crystal; symmetry; theory; formation energy from the elements [eV/atom]
Ag2SbPS4; C2/m; PET-OMAD-S (machine-learned potential); -0.08